Task: estimate the r²SCAN result for orthorhombic lanthanum disulfide.
Answer: net magnetic moment 0.00 μB per atom

Task: estimate the HSE06 result for MgGaON (Pca21).
Answer: net magnetic moment 0.00 μB per atom

Q: What does r²SCAN+U give for triclinic Li2Mn3B3O9 (P-1)?
A: The net magnetic moment is 0.00 μB per atom.

Task: estimate the r²SCAN result for ZrNbGa (I4/mmm).
Answer: net magnetic moment 0.00 μB per atom

Q: What does r²SCAN give for monoclinic AlGaTe3 (Cc)?
A: The net magnetic moment is 0.00 μB per atom.

Q: What does r²SCAN give for Sc3AlSi2 (Cmcm)?
A: The net magnetic moment is 0.00 μB per atom.

Q: What does r²SCAN give for cubic ZrSrNaSbO6 (F-43m)?
A: The net magnetic moment is 0.00 μB per atom.

Task: estimate the r²SCAN+rVV10 result for Ta8Os (I4/mmm).
Answer: net magnetic moment 0.00 μB per atom

Q: What does r²SCAN give for In4Te3 (Pnnm)?
A: The net magnetic moment is 0.00 μB per atom.

Task: estimate the r²SCAN result for TiNb5 (Cmmm).
Answer: net magnetic moment 0.00 μB per atom

Q: What does r²SCAN give for CeSc2S4 (Cmcm) (remark: the magnetic order is undecided)?
A: The net magnetic moment is 0.18 μB per atom.

Task: estimate the r²SCAN result for CrTiTe4 (C2/m) (remark: the magnetic order is undecided).
Answer: net magnetic moment 0.44 μB per atom